- bare Mo(110) versus amorphous Si3N4 with 4.3 NH2 and 4.3 NH per nm², initial uptake of Mo(CO)6 after the inhibitor butanal (100 Pa; a full layer wherever it stays), precursor at 10 Pa: transition-state theory on r2SCAN+rVV10 (no better than guessing on published processes) (remark: this method missed its lab check on sticking probabilities; first steps on ideal surfaces, not a film's selectivity; one patch of a glass that a learned potential made; the slab has a lower form; this approach missed its lab check on selectivity; uptake on Mo(110) may be too low) log10 uptake rate on Mo(110) minus log10 uptake rate on Si3N4 at 150 °C -39.7, log10 uptake rate on Mo(110) minus log10 uptake rate on Si3N4 at 250 °C -32.7, log10 uptake rate on Mo(110) minus log10 uptake rate on Si3N4 at 350 °C -28.0